compound	space group	case	method	remark	result
Ti₂AgAl₃	Cmmm, #65	-	HSE06	-	elastic Debye temperature 499.1 K
Lu₃Zr	Pm3̄m, #221	-	LDA	-	volume 24.4 Å³/atom
BaSI	Immm, #71	-	HSE06	-	computed band gap 3.30 eV
LaCu5F8	I-4m2	-	PBEsol	doubtful: two programs disagree under PBEsol	volume 15.0 Å³/atom
NaVCl₆	R3̄, #148	-	PET-OMAD-S (machine-learned potential)	-	bulk modulus 7 GPa
Ru₄CuAl₅	P4/mmm, #123	-	PBEsol	-	volume 13.1 Å³/atom
strontium nickelate	P6₃mc, #186	-	HSE06	-	volume 12.1 Å³/atom
TlCdRhCl₆	P312, #149	under biaxial strain of -1% in the (101̄0) plane	PBEsol	-	energy relative to the unstrained cell 0.499 meV/atom; mean in-plane stress, positive in tension -0.292 GPa